CsRbV2O6 [C2/c] by r2SCAN shifted to the HSE06 gap -> n∞ 1.79, ε_inf 3.21, refractive index at a wavelength of 589 nm 1.83, birefringence in the long-wavelength limit 0.144, optical birefringence at 589 nm 0.153, νd 27
GaRh2Y6 [Immm] by r2SCAN meta-GGA -> Ga 4p orbital occupancy per atom 2.6, Ga 4p-band center vs. EF (occupied states) -1.71 eV
BaCu2Sn [R-3m] by r2SCAN meta-GGA -> mean Ba Bader volume 30.5 Å^3, mean Cu Bader volume 18.9 Å^3, mean Sn Bader volume 31.1 Å^3
AuMn4Pd7 [P-1] by r2SCAN meta-GGA -> Mn–Pd nearest-neighbor distance 2.65 Å, Pd–Au nearest-neighbor distance 2.76 Å
Na2H2P2O7·6H2O [C2/c] by r2SCAN+rVV10 -> 44 component of the elastic stiffness tensor in Voigt notation 14.5 GPa, 55 component of the elastic stiffness tensor in Voigt notation 15.0 GPa, 66 component of the elastic stiffness tensor in Voigt notation 12.2 GPa, 15 component of the elastic stiffness tensor in Voigt notation 4.3 GPa, 25 component of the elastic stiffness tensor in Voigt notation 1.2 GPa, 35 component of the elastic stiffness tensor in Voigt notation 0.4 GPa
BrCl5Li6 [C2/m] by r2SCAN shifted to the HSE06 gap -> direct-transition absorption onset at α = 1 × 10⁴ cm⁻¹ 7.32 eV, calculated optical absorption onset relative to Eg 0.13 eV, direct-transition absorption onset at α = 10 × 10⁴ cm⁻¹ 7.82 eV, direct absorption coefficient at 589 nm 0.00 per μm, η_max of an ideal 0.5 μm thick solar cell (direct transitions only) 0.0 %
Ac2LaO6Rb3 [C2/m] by r2SCAN meta-GGA -> La–O nearest-neighbor distance 2.48 Å, Ac–O nearest-neighbor distance 2.55 Å, Rb–O nearest-neighbor distance 2.99 Å
AuSnTe3Y [Cmcm] by r2SCAN+rVV10 -> Fermi-level DOS including spin-orbit effects 0.03 per eV per atom
LaRh3Si7 [R-3c] by r2SCAN meta-GGA -> ρλ figure of merit along the worst transport axis 164 ×10⁻¹⁶ Ω m²
Ba3Gd2MoO9 [C2/c] by r2SCAN meta-GGA -> mean Ba Bader volume 23.5 Å^3, mean Gd Bader volume 14.2 Å^3, mean Mo Bader volume 8.4 Å^3, mean O Bader volume 14.3 Å^3
Br6LiRbTc [P-31c] by r2SCAN+rVV10 -> Li quadrupolar coupling constant CQ (absolute value) 0.0099 MHz, maximum lithium nuclear quadrupole resonance (NQR) frequency 0.005 MHz, EFG tensor eigenvalue Vzz for Tc -0.043 ×10²¹ V/m², asymmetry parameter of the electric field gradient at Tc 0.22, Tc quadrupolar coupling constant CQ (absolute value) 0.133 MHz, maximum technetium nuclear quadrupole resonance (NQR) frequency 0.022 MHz
AgIr2Sc4 [R-3m] by r2SCAN meta-GGA -> optical absorption per unit volume of a small spherical particle in water between 400 and 700 nm 16 μm²/μm³, optical absorption per unit volume of a small spherical particle in water between 700 and 1350 nm 6.6 μm²/μm³
CuIMnO6 [P42nm] by r2SCAN meta-GGA -> energy above the convex hull 95 meV/atom, cohesive energy Ec 3.69 eV atom⁻¹, ρ_calc 5.86 g/cm³, ΔHf (incl. SOC) -0.851 eV atom⁻¹
TaVNiPt [Pmmm] by r2SCAN meta-GGA -> real part of the dielectric function at 633 nm -8.4, imaginary part of the dielectric constant at a wavelength of 633 nm 29
B4Mn2Mo3Ti [Amm2] by r2SCAN meta-GGA -> B 2p orbital occupancy per atom 2.6, B 2p-band center vs. EF (occupied states) -4.20 eV
PtTiV2 [P42/mmc] by r2SCAN meta-GGA -> highest spin moment in any atom-centred sphere 0.80 μ_B
TiPd14In [P4/mmm] by r2SCAN meta-GGA -> unscreened Drude plasma energy 4.12 eV, minimum unscreened plasma energy over polarizations 3.67 eV, negative of the ratio of the real to the imaginary part of the permittivity at 633 nm 0.59, solar absorptance of an opaque sample 30 %, visible light transmittance of a 10 nm film 19 %, width of the energy range where the principal components of Re ε differ in sign 0.00 eV
LaO6RhTe [P-31c] by r2SCAN meta-GGA -> ΔE(VB1–VB2) 0.00 eV
Ba4EuPd3O12 [C2/m] by r2SCAN meta-GGA -> Ba 5p orbital occupancy per atom 5.9, Ba 5p-band center vs. EF (occupied states) -11.10 eV, Eu 5d orbital occupancy per atom 1.5, Eu 5d-band center vs. EF (occupied states) -2.93 eV, Eu 4f orbital occupancy per atom 6.1, Eu 4f-band center vs. EF (occupied states) -1.40 eV
MnFe4Ir15 [P4/mmm] by r2SCAN meta-GGA -> partial DOS of Mn 3d states at EF per eV and Mn atom 0.46, partial DOS of Fe 3d states at EF per eV and Fe atom 0.45, partial DOS of Ir 5d states at EF per eV and Ir atom 0.79
AgAuSe4 [P21/m] by r2SCAN+rVV10 -> average Bader charge of Ag 0.33 e, average Bader charge of Au 0.16 e, average Bader charge of Se -0.12 e
Zr3RhIrIn3 [P-6] by r2SCAN meta-GGA -> Zr 4d orbital occupancy per atom 3.0, Zr 4d-band center vs. EF (occupied states) -2.54 eV, Rh 4d orbital occupancy per atom 8.3, Rh 4d-band center vs. EF (occupied states) -2.90 eV, Ir 5d orbital occupancy per atom 7.9, Ir 5d-band center vs. EF (occupied states) -3.25 eV
As3Cd4Rb [R-3m] by r2SCAN+rVV10 -> ratio of bulk to shear moduli (K/G) 1.91, longitudinal wave speed cL 3.46 km/s, vt 1.92 km/s, vm 2.14 km/s, Debye temperature θD 213 K, minimum lattice thermal conductivity 0.45 W m⁻¹ K⁻¹
As3La2Rh4Sb [P-4m2] by r2SCAN meta-GGA -> ρλ figure of merit along the worst transport axis 29.5 ×10⁻¹⁶ Ω m², transport spin polarization Pt 13 %
AcAl2Hg2 [P4/nmm] by r2SCAN meta-GGA -> unscreened Drude plasma energy 4.72 eV, minimum unscreened plasma energy over polarizations 3.78 eV, lowest plasmon frequency 10.59 eV, solar absorptance of an opaque sample 40 %, visible light transmittance of a 10 nm film 18 %, width of the energy range where the principal components of Re ε differ in sign 0.00 eV
CH4FrN3 [Pnma] by r2SCAN+rVV10 shifted to the HSE06 gap -> direct-transition absorption onset at α = 1 × 10⁴ cm⁻¹ 5.35 eV, calculated optical absorption onset relative to Eg 0.33 eV, direct-transition absorption onset at α = 10 × 10⁴ cm⁻¹ 5.74 eV, direct absorption coefficient at 589 nm 0.00 per μm, η_max of an ideal 0.5 μm thick solar cell (direct transitions only) 0.0 %
Cl7OSTa [Pnma] by r2SCAN+rVV10 -> mean atomic volume 25 Å^3/atom
lacunar spinel GeS8V4 by r2SCAN meta-GGA -> ΔE to next VB (same spin) 0.00 eV
Cr4GeSiC2 [P-6m2] by r2SCAN meta-GGA -> mean atomic volume 11 Å^3/atom
AgBaBrTe [P4/nmm] by r2SCAN+rVV10 -> formation energy per atom -1.5 eV atom⁻¹
Ag4B9Se9 [P-1] by r2SCAN meta-GGA -> ΔE(VB1–VB2) 0.31 eV
Ag4Bi3GeTe8 [R-3m] by r2SCAN+rVV10 -> partial DOS of Te 5p states at EF per eV and Te atom 0.35